Calculated properties

a-In–Ga–Zn–O with cation ratio In:Ga:Zn = 2:1:3, O atom (bonded to 1 In, 1 Ga and 1 Zn at 1.85 to 2.10 Å), melt-quench model no. 7, without defects by r²SCAN with semicore states (remark: such values missed their lab check; a learned potential made the glass) => C_Q(¹⁷O) 4.13 MHz
gaseous GeFCl2, name: dichlorofluorogermyl radical by G0W0@ωB97X-D3(BJ)//ωB97X-D3(BJ) (remark: not checked against measurements) => binding energy of occupied level 7, counted from the highest, with levels of like energy grouped 14.2 eV, binding energy of occupied level 8, counted from the highest, with levels of like energy grouped 15.3 eV, binding energy of occupied level 9, counted from the highest, with levels of like energy grouped 15.5 eV, binding energy of occupied level 10, counted from the highest, with levels of like energy grouped 15.6 eV, binding energy of occupied level 11, counted from the highest, with levels of like energy grouped 15.7 eV, binding energy of occupied level 12, counted from the highest, with levels of like energy grouped 16.0 eV
alpha-Al$_{2}$O$_{3}$ (space group R-3c, no. 167), Ga$_\text{Al}$–Y$_\text{Al}$, charge +1, spin 1/2, about C1 symmetry, nucleus: Y with 8 O at 2.07 to 3.07 Å, part of the defect, 4.24 Å from the atom with the most spin by DFT-HSE06 (remark: the isotropic part lacks core polarization) => smallest-magnitude principal component of A(⁸⁹Y) -3.38 MHz, yttrium-89 principal hyperfine coupling of intermediate magnitude -3.41 MHz, largest-magnitude principal value of the ⁸⁹Y hyperfine tensor -9.37 MHz
surface reaction SiHCl$_{3}$_ad → SiHCl$_{2}$_ad + Cl_ad on Si-terminated CoSi$_{2}$(111) in the presence of 5.4 coadsorbed Co per nm², supercell area of 1.12 nm² by optB88-vdW//rev-vdW-DF2 (remark: not checked against measurements; it may split as it lands) => ΔE$_{rxn}$ (species adsorbed separately) -1.37 eV
dissociation of adsorbed Ir(CH$_{2}$CHCHCH$_{2}$) into adsorbed Ir(CH$_{2}$CHCHCH) and H on Ir(100) by r²SCAN+rVV10//rev-vdW-DF2 (remark: this method puts whole depositions too far uphill) => ΔE$_{rxn}$ (species adsorbed separately) -0.20 eV
Sn at the Σ9 (114)[1-10] symmetric tilt grain boundary in fcc Rh, one solute atom per 1.23 nm² by DFT-r2SCAN (remark: not checked against measurements; the host has moments that may be an artifact; the fracture surfaces are metastable) => surface binding energy of the solute relative to a substitutional site in bulk Rh, negative for binding, at the most stable site on either fracture surface -1.83 eV
the reaction Ru(cymene)(chd)* → Ru(cyclo[C(CH(CH2)(CH3))CHCHC(CH3)CHCH])(chd)* + H* on Ru(10-15) precovered with 5.9 NH per nm², 1.69 nm² cell, chd: 1,3-cyclohexadiene, cymene: p-cymene by harmonic transition-state theory on RPBE//rev-vdW-DF2 (remark: the layer rearranges into a higher form than its reference, and a lower one may exist; the search may have missed a lower arrangement of the layer; a lower path, on which other bonds change too, may exist; may be too fast, as any rise to the separated fragments isn't counted) => log10(s$_{r}$) at 300 °C, with s$_{r}$ the reactive sticking coefficient without blocking by the layer -32.4
cubic OsAl (space group Pm-3m, no. 221), point defect W$_\text{Os}$, rich limits from the elemental reference phases or the onset of spontaneous vacancy formation, neglecting secondary compound phases by RPBE on r²SCAN geometries (remark: not checked against measurements; may not be converged with the cell's size) => dissolution energy of W from bulk W (Os-rich) 1.06 eV, dissolution energy of W from bulk W (Al-rich) 0.34 eV
free sheet of graphene, one impact of a neutral 5 eV H atom, incident along the normal, on a line that passes 1.10 Å from C at the top and 1.11 Å from C at the top, slab at 0 K, at the moment of the greatest force on the projectile by PBEsol on r²SCAN geometries (remark: not checked against measurements; one trajectory, not a mean) => potential energy change ΔE$_{pot}$ from the resting slab and far-off projectile 3.01 eV
wurtzite Zn0.67Mg0.33O with Ca on 8.33% of the cation sites, stress-free, one quasi-random Zn28Mg16Ca4O48 cell, uniform polarization reversal through the layered hexagonal structure by DFT-r2SCAN (remark: the same calculation in r2SCAN+rVV10 missed its lab check; real films switch at far lower fields) => forward-switching intrinsic E$_{c}$, from the steepest gradient of the energy–polarization path 10.7 MV/cm, intrinsic E$_{c}$ from the steepest slope of the path (backward) 11.2 MV/cm
H-terminated Ge(111) with one H per top-layer Ge atom, etch step (*Ge)3GeI + I2(g) → (*Ge)2GeI2 + *GeI (I2 breaking the Ge-Ge back bond), 1.25 nm² supercell by HSE06-D3(BJ)//r²SCAN+rVV10 (remark: not checked against measurements; a ligand bridges two atoms, which the equation doesn't show; other bonds change too) => reaction energy relative to the separated reactants 1.20 eV
α-quartz SiO$_{2}$ (space group P3$_{2}$21, no. 154), Al$_\text{Si}$–Sn$_\text{Si}$, spin-polarized, total moment 1 μB at charge state 0 and 0 μB at charge state -1 by DD-r²SCAN (remark: the pair isn't bound at some charges) => ε(0/−) − E$_{v}$ 3.28 eV, E$_{c}$ − ε(0/−) 7.30 eV
H-passivated Si(100)-2×1 surface made up of H–Si–Si–H dimers, band of the scissor of CH2 bonded to two C (mixed with the antisymmetric deformation of CH3 bonded to O; one mode per cell) at the reacting site after the step Si-H* + Si(nPr)(OMe)3 → Si-Si(nPr)(OMe)2* + MeOH, 1.2 nm² surface cell by rev-vdW-DF2 (remark: not checked against measurements; the product may have lower forms) => IR band intensity per simulation cell (electric field along the surface normal) 0.6 km/mol
amorphous ternary oxide containing indium and gallium in a mole ratio of 1 to 2, In atom (bonded to 6 O; to 5 O without the defect; 3.29 Å from the defect) at interstitial H (charge -1; as a hydroxyl; nearest metals Ga at 2.3 Å, Ga at 2.4 Å, Ga at 2.6 Å, Ga at 3.0 Å and In at 3.3 Å) by HSE06 on r²SCAN geometries (remark: such values missed their lab check, which had only other elements; a learned potential made the glass; metals trap two of the electrons, and in HSE06 such forms are almost never as stable as charge +1) => ¹¹⁵In NQCC (C_Q) -227 MHz
ZnO (wurtzite), Na content 16.7% and Y content 16.7% of cation sites, stress-free, one Zn$_{32}$Na$_{8}$Y$_{8}$O$_{48}$ SQS, homogeneous ferroelectric reversal along the path through the layered-hexagonal nonpolar reference by DFT (LDA) (remark: the same calculation in r2SCAN+rVV10 missed its lab check; real films switch at far lower fields) => forward-switching intrinsic E$_{c}$, from the steepest gradient of the energy–polarization path 9.7 MV/cm, intrinsic E$_{c}$ from the steepest slope of the path (backward) 8.4 MV/cm
surface reaction HCN(a) → CH(a) + N(a) on the Si termination of NbSi$_{2}$(10-12) in the presence of 3.9 preadsorbed Si atoms per nm², supercell area of 1.53 nm² by r²SCAN+rVV10//rev-vdW-DF2 (remark: not checked against measurements; the surface itself rearranges; an adsorbed state may be short-lived; the search may have missed a lower arrangement of the layer) => ΔE$_{rxn}$ (species adsorbed separately) -0.86 eV
perovskite BaTiO3 with 1 Ta for Ti and 1 N for O in 8 formula units, lowest arrangement found, stress-free, space group Cm, pseudocubic axes a ≤ b ≤ c, single domain at 0 K and fixed strain by r²SCAN+rVV10 with PBEsol's Born charges and ε∞ (remark: this method missed its lab check; seems to include a switch that may be irreversible; the cell is polar, so this may be a frozen ferroelectric's response) => effective k value along b over ±1 MV/cm 173, induced polarization along b at 1 MV/cm (stiffer sense) 4.24 μC cm⁻², energy storage density at 1 MV/cm along b, in the stiffer direction 2.02 J/cm³, b-axis polarisation at 1 MV/cm relative to zero field (softer sense) 26.20 μC cm⁻², dielectric energy density at 1 MV/cm applied in the more easily polarised sense of the b axis 7.36 J/cm³
fluorinated m-ZrO$_{2}$(-111) with 18.0 F/nm², ligand transfer F* + SOCl2 → Cl* + SOFCl, which hands Cl to a top Zr atom (originally bonded to 5 F and 3 O), 1.33 nm² supercell by rev-vdW-DF2//r²SCAN+rVV10 (remark: r2SCAN+rVV10 missed its lab check on barriers; a lower path may exist; the barrier may be largely the molecule's release from another site; the products lie above the transition state; the saddle covers only part of the step; the saddle may be that of another motion; the starting site has a lower form; the surface is metastable, as it has a lower form) => activation barrier relative to the adsorbed state 0.74 eV, saddle-point energy relative to the separated reactants 0.21 eV
additional Cl atom in a-Ta$_{50}$C$_{25}$N$_{25}$, averaged over the simulated samples, no tunneling contribution by RPBE + harmonic transition-state theory on rescaled r²SCAN geometries and vibrations (remark: not checked against measurements; a site's energy may be too low, if the glass itself settled; a most stable site has a host atom moved to another place, and a lower one may have been missed; mostly host atoms move at a saddle, so the prefactor is poor; the glass itself settled at a site, which makes this unsure; for H in metallic glasses such barriers are mostly above the measured ones; a learned potential made the glass; may be off by several orders of magnitude) => log₁₀[D(25 °C)/(m²/s)] -79.4, log₁₀[D(100 °C)/(m²/s)] -64.9, log₁₀[D(400 °C)/(m²/s)] -39.1
insertion reaction TiI4 + SiHCl → Ti(SiHClI)I3 in the gas phase by PBE0-D3(BJ)//ωB97X-D3(BJ) (remark: the same calculation in ωB97M-V missed its lab check on transition metals' reaction enthalpies) => Δ$_{r}$H(298 K) -139.0 kJ/mol
AlN, C$_\text{N}$–Li$_\text{Al}$, charge 0, spin 1/2, about Cs symmetry, nucleus: N with 4 Al at 1.88 to 1.92 Å, 3.3 Å from the atom with the most spin, mean of 2 alike by r²SCAN on HSE06 geometries (remark: this charge is never the stable one; the sign means little, as η is near 1) => ¹⁴N NQCC -0.52 MHz
O$_{3}$ adsorbed on tetragonal SrTiO$_{3}$(001) with a hydroxylated SrO termination carrying 3.3 OH shared between two Sr atoms and 3.3 lattice OH per square nanometre, coverage 0.83 per nm², reacted: split into O2 (on Sr) and O (on O and Sr), 1 O-O bond opened by RPBE-D3//r²SCAN+rVV10 (remark: not checked against measurements; the real surface's reconstruction is left out; the surface is metastable, as it has a lower form; other products may be lower) => adsorption energy with surface reaction, referenced to the gas-phase molecule (exothermic negative) -0.81 eV
GaN, point defect Zn$_\text{i}$, charge state 0, defect concentration 1×10²⁰ cm⁻³, orientational average by HSE06 (partly with r²SCAN force constants) + T-matrix and Boltzmann transport (remark: the same calculation in r2SCAN missed its lab check) => reduction in lattice thermal conductivity at 300 K 57 %, defect contribution to the thermal resistivity at 300 K 5.6 m K/kW
a-In–Ga–Zn–O with cation ratio In:Ga:Zn = 1:3:6, Zn atom (bonded to 4 O; to 3 O without the defect; 2.56 Å from the defect) at interstitial H (charge -1; as a hydroxyl; nearest metals Zn at 2.6 Å, Zn at 2.6 Å, Zn at 2.6 Å, Ga at 2.7 Å and Zn at 2.7 Å) by DFT-r2SCAN (remark: not checked against measurements; a learned potential made the glass; metals trap two of the electrons, and in HSE06 such forms are almost never as stable as charge +1; includes a lasting rearrangement of the glass; without the cell's charged background, about 0.2 eV higher per unit of positive charge; with the core hole its sign may differ) => ΔE$_{B}$(Zn 1s, initial state) with respect to the pristine-film Zn average -0.40 eV, initial-state ΔBE(Zn 1s) vs. the same atom without the defect -0.69 eV